KCuZrS3 in Cmcm | DFT (r2SCAN) | mean atomic volume: 21.6 Å³/atom
VRhIrZn in No. 25 | DFT (r2SCAN) | V atomic magnetic moment μ(V): 0.88 μB
Rh6Ga5Si in Immm | DFT (r2SCAN) | unscreened Drude ħω_p: 5.62 eV | smallest principal value of unscreened ħω_p: 4.75 eV | lowest bulk plasmon energy: 19.83 eV | solar absorptance of an opaque sample: 44 % | T_vis of a 10 nm film: 29 % | energy width ΔE of the hyperbolic window: 0.00 eV
barium chromate in No. 88 | r²SCAN shifted to the HSE06 gap | direct absorption onset at α = 1 μm⁻¹: 4.13 eV | theoretical E_onset − E_g: 0.06 eV | direct absorption onset at α = 10 μm⁻¹: 4.34 eV | optical absorption coefficient for vertical transitions at a wavelength of 589 nm: 0.00 per μm | limiting efficiency of a 0.5-micrometre-thick solar cell based on the direct absorption spectrum: 0.0 %
C8H8CuN10O4 in No. 14 | r²SCAN+rVV10 | n(N 2p) per atom summed over filled states: 3.2 | occupied N 2p band center relative to the valence band maximum: -4.85 eV | n(H 1s) per atom summed over filled states: 0.6 | occupied H 1s band center relative to the valence band maximum: -6.82 eV
MgAs4 in No. 14 | DFT (r2SCAN) | n(As 4s) per atom summed over filled states: 1.7 | occupied As 4s band center relative to the valence band maximum: -10.93 eV | n(As 4p) per atom summed over filled states: 3.5 | occupied As 4p band center relative to the valence band maximum: -3.29 eV
ScZnGaSi in No. 47 | DFT (r2SCAN) | ρλ along the worst axis: 10.7 ×10⁻¹⁶ Ω m²
niobium triiodide in No. 12 | r²SCAN+rVV10 | elastic modulus c46: 0.2 GPa
P2Se in No. 11 | r²SCAN+rVV10 | average Bader volume per P atom: 17.6 Å3 | average Bader volume per Se atom: 28.6 Å3
Co3CrO8 in No. 9 | r²SCAN+U | shear modulus of elasticity: 77.0 GPa | modulus of elasticity in tension: 199 GPa | Poisson ratio: 0.29 | density: 5.13 g/cm^3 | hydrostatic bulk modulus: 159 GPa | A_U: 0.16
Pt3Cu2Au in No. 70 | DFT (r2SCAN) | ρλ along the worst axis: 21.0 ×10⁻¹⁶ Ω m²
Li4FeRuO6 in No. 5 | r²SCAN+U | effective electron mass in the b direction: 2.1 m₀ | m_e* along a: 2.1 m₀
Sc2GeSe in No. 166 | DFT (r2SCAN) | free-carrier plasma frequency: 2.46 eV | r.m.s. Fermi speed: 5.73 ×10⁵ m/s | bulk resistivity × electron mean free path: 47.4 ×10⁻¹⁶ Ω m² | ħω_p,min: 2.26 eV | largest principal value of ω_p: 2.56 eV | figure of merit ρλ along the optimal transport axis: 44.4 ×10⁻¹⁶ Ω m²
Sr2Cu3Al6 in No. 189 | DFT (r2SCAN) | absorption cross section per unit volume of a small sphere in water from 400 to 700 nm: 18 μm²/μm³ | absorption cross section per unit volume of a small sphere in water from 700 to 1350 nm: 4.1 μm²/μm³
Sr3ZnIn2 in No. 65 | DFT (r2SCAN) | energy width ΔE of the hyperbolic window: 0.00 eV | average imaginary part of the interband relative permittivity (800–2500 nm): 21
Sn5Se5S in No. 12 | r²SCAN+rVV10 | N(E_F) with SOC: 0.38 per eV per atom
elpasolite Rb2NaScF6 | DFT (r2SCAN) | density of states effective mass for electrons: 26 m₀ | conduction-band effective DOS at 300 K: 3.3e+21 cm^-3 | E_CB2 − E_CB1: 0.00 eV | hole effective mass m_h*: 5.8 m₀ | effective hole mass for density of states calculations: 19 m₀ | VB effective density of states at 300 K: 2e+21 cm^-3
TiTaSb in No. 139 | DFT (r2SCAN) | theoretical band gap: 0.00 eV
KIn(SeO4)2 in No. 148 | r²SCAN with spin–orbit coupling | spin-splitting energy ΔE (VB): 0.00 meV | linear-in-k valence-band spin-splitting parameter: 0.00 eV Å | spin splitting of the conduction band: 0.00 meV | k-linear conduction-band spin-splitting coefficient: 0.00 eV Å
potassium trithionate in No. 62 | r²SCAN with spin–orbit coupling | r²SCAN bandgap including SOC: 4.04 eV
Sr(NO2)2·H2O in No. 4 | DFT (r2SCAN) | elastic modulus c44: 15.2 GPa | elastic modulus c55: 15.4 GPa | elastic modulus c66: 24.1 GPa | elastic modulus c15: 2.5 GPa | elastic modulus c25: 1.6 GPa | elastic modulus c35: 0.0 GPa
RbHgIrF6 in No. 149 | r²SCAN with spin–orbit coupling | spin-splitting energy ΔE (VB): 160 meV | spin splitting of the conduction band: 10 meV | k-linear conduction-band spin-splitting coefficient: 0.20 eV Å
Sc3Ru3GaGe2 in No. 189 | DFT (r2SCAN) | free-carrier plasma frequency: 2.79 eV | r.m.s. Fermi speed: 3.44 ×10⁵ m/s | bulk resistivity × electron mean free path: 23.1 ×10⁻¹⁶ Ω m² | ħω_p,min: 1.28 eV | largest principal value of ω_p: 4.49 eV | figure of merit ρλ along the optimal transport axis: 9.49 ×10⁻¹⁶ Ω m²
ZrH2Cl3 in No. 194 | r²SCAN+rVV10 | absorption cross section per unit volume of a small sphere in water from 400 to 700 nm: 2.5 μm²/μm³ | absorption cross section per unit volume of a small sphere in water from 700 to 1350 nm: 21 μm²/μm³